| formula | space group | case | method | energy difference ΔE with respect to the unstrained lattice [meV per atom] | avg. in-plane stress (+ = tension) [GPa] |
|---|---|---|---|---|---|
| C1 N4 Si2 | Aea2 | +1% biaxial strain in the (001) plane | PBEsol | 3.454 | 4.101 |